At the r2SCAN+rVV10 level, VO in Pmmn shows a maximum on-site magnetic moment of 2.03 μB, a saturation magnetic polarisation Js of 0.00 T and a FM stabilisation energy against the most favourable competing order of -476.6 meV per magnetic atom.
At the r2SCAN+U level, MnSO3 in R-3 shows a maximum on-site magnetic moment of 4.26 μB, a saturation magnetic polarisation Js of 0.00 T and a FM stabilisation energy against the most favourable competing order of -11 meV per magnetic atom.
According to DFT (r2SCAN), AlGaScFeN4 in P3m1, no. 156 has a maximum on-site magnetic moment of 3.28 μB and a FM stabilisation energy against the most favourable competing order of -556 meV per magnetic atom.
At the DFT (r2SCAN) level, Nb3ZrLaSr3O12 in C2/c, no. 15 shows a maximum on-site magnetic moment of 0.57 μB, a saturation magnetic polarisation Js of 0.01 T and a magnitude of the spin polarization at the Fermi level of 9 %.